First-principles data

CH3BCl5NSi [P21/m] / HSE06+D3(BJ) (remark: doubtful: it includes the strain energy of another functional's geometry) / E_form -0.9 eV atom⁻¹
C2N4O4Te3 [C2/c, #15], +2.4% uniaxial strain along [010] / r2SCAN+D3(BJ) / average volume per atom 18 Å³/atom
ordered MgHfSb0.5As0.5 [Cmcm, #63], +1% biaxial strain in the (001) plane, other dimensions held / r2SCAN+D3(BJ)-ATM / density of states within about 0.4 eV of the Fermi energy 0.400 states/eV per atom / E_strained − E_unstrained 2.955 meV per atom / average in-plane stress (tensile positive) 2.140 GPa
V3Pd7 [C2/m, #12], no spin / DFT-PBEsol / density of states within about 0.4 eV of the Fermi energy 1.156 states/eV per atom / relative energy vs. FM start -1.55 meV per V atom